DFT results

Co2VO3(PO4) [Cm] by r2SCAN+U => nearest-neighbour bond length d(P–O) 1.53 Å, nearest-neighbour bond length d(V–O) 1.71 Å, nearest-neighbour bond length d(Co–O) 2.02 Å
tetragonal RuNiSr2O6 [I4/m, tetragonal] by r2SCAN+U => nearest-neighbour bond length d(Ru–O) 1.91 Å, nearest-neighbour bond length d(Ni–O) 2.02 Å, nearest-neighbour bond length d(Sr–O) 2.60 Å
Rb2UO2S2 [C2/m] by r2SCAN+rVV10 => nearest-neighbour bond length d(U–O) 1.83 Å, nearest-neighbour bond length d(U–S) 2.72 Å, nearest-neighbour bond length d(Rb–O) 2.85 Å
orthorhombic Nb4GaTe6Se2 [Imm2, orthorhombic] by r2SCAN+rVV10 => nearest-neighbour bond length d(Nb–Se) 2.52 Å, nearest-neighbour bond length d(Ga–Te) 2.60 Å, nearest-neighbour bond length d(Nb–Te) 2.73 Å
triclinic MnRbSeCl6 [P1, triclinic] by r2SCAN+U+rVV10 => nearest-neighbour bond length d(Mn–Cl) 2.24 Å, nearest-neighbour bond length d(Se–Cl) 2.24 Å, nearest-neighbour bond length d(Rb–Cl) 3.30 Å
orthorhombic YLaSi2 [Amm2, orthorhombic] by r2SCAN meta-GGA => closest Si–Si contact distance 2.48 Å, nearest-neighbour bond length d(Y–Si) 3.04 Å, nearest-neighbour bond length d(La–Si) 3.08 Å
orthorhombic Rh5CaSb2 [Immm, orthorhombic] by r2SCAN meta-GGA => nearest-neighbour bond length d(Rh–Sb) 2.53 Å, nearest-neighbour bond length d(Ca–Sb) 3.26 Å
orthorhombic TaScB3 [Cmcm, orthorhombic] by r2SCAN meta-GGA => closest B–B contact distance 1.79 Å, nearest-neighbour bond length d(Ta–B) 2.42 Å, nearest-neighbour bond length d(Sc–B) 2.48 Å
BaTi12S16 [Cm] by r2SCAN meta-GGA => nearest-neighbour bond length d(Ti–S) 2.42 Å, nearest-neighbour bond length d(Ba–S) 3.19 Å
Li4PdCrO6 [C2] by r2SCAN meta-GGA => nearest-neighbour bond length d(Cr–O) 1.89 Å, nearest-neighbour bond length d(Pd–O) 1.99 Å, nearest-neighbour bond length d(Li–O) 2.04 Å
C12H16Cl2N2O [P-1] by r2SCAN+rVV10 => nearest-neighbour bond length d(H–O) 0.98 Å, nearest-neighbour bond length d(H–N) 1.07 Å, nearest-neighbour bond length d(C–H) 1.08 Å, nearest-neighbour bond length d(C–N) 1.34 Å, closest C–C contact distance 1.37 Å, nearest-neighbour bond length d(H–Cl) 1.92 Å
tetragonal SrLaAs2O8 [I-4, tetragonal] by r2SCAN meta-GGA => nearest-neighbour bond length d(As–O) 1.69 Å, nearest-neighbour bond length d(La–O) 2.52 Å, nearest-neighbour bond length d(Sr–O) 2.57 Å
monoclinic Np2CrRb3S6 [C2/m, monoclinic] by r2SCAN+rVV10 => nearest-neighbour bond length d(Cr–S) 2.54 Å, nearest-neighbour bond length d(Np–S) 2.78 Å, nearest-neighbour bond length d(Rb–S) 3.24 Å
SrMnHf2N4 [Cmcm] by r2SCAN meta-GGA => nearest-neighbour bond length d(Mn–N) 1.95 Å, nearest-neighbour bond length d(Hf–N) 2.10 Å, nearest-neighbour bond length d(Sr–N) 2.55 Å
rhombohedral Cu12BaSi6 [R-3m, rhombohedral] by r2SCAN meta-GGA => nearest-neighbour bond length d(Cu–Si) 2.33 Å, nearest-neighbour bond length d(Ba–Cu) 3.34 Å
cubic Ni6Ce3Si2 [Im-3m, cubic] by r2SCAN meta-GGA => nearest-neighbour bond length d(Ni–Si) 2.44 Å, nearest-neighbour bond length d(Ce–Ni) 2.79 Å
Fe2IrCu [Cmmm] by r2SCAN meta-GGA => nearest-neighbour bond length d(Fe–Cu) 2.59 Å, nearest-neighbour bond length d(Fe–Ir) 2.59 Å
orthorhombic Ga5Au7Y [Imm2, orthorhombic] by r2SCAN meta-GGA => nearest-neighbour bond length d(Au–Ga) 2.64 Å, nearest-neighbour bond length d(Y–Au) 2.88 Å
Fe5Co3 [C2/m] by r2SCAN meta-GGA => nearest-neighbour bond length d(Fe–Co) 2.44 Å
orthorhombic InNaRb2O3 [Cmme, orthorhombic] by r2SCAN meta-GGA => nearest-neighbour bond length d(In–O) 2.04 Å, nearest-neighbour bond length d(Na–O) 2.36 Å, nearest-neighbour bond length d(Rb–O) 2.89 Å
cubic PtDySb [F-43m, cubic] by r2SCAN meta-GGA => nearest-neighbour bond length d(Dy–Pt) 2.84 Å, nearest-neighbour bond length d(Pt–Sb) 2.84 Å
trigonal HgTlRbCl6 [P312, trigonal] by r2SCAN+rVV10 => nearest-neighbour bond length d(Tl–Cl) 2.61 Å, nearest-neighbour bond length d(Hg–Cl) 2.67 Å, nearest-neighbour bond length d(Rb–Cl) 3.23 Å
monoclinic Sn3S2Br2 [C2/m, monoclinic] by r2SCAN+rVV10 => nearest-neighbour bond length d(Sn–S) 2.66 Å, nearest-neighbour bond length d(Sn–Br) 2.95 Å
orthorhombic FeTa2B2 [Cmmm, orthorhombic] by r2SCAN meta-GGA => closest B–B contact distance 1.81 Å, nearest-neighbour bond length d(Fe–B) 2.36 Å, nearest-neighbour bond length d(Ta–B) 2.38 Å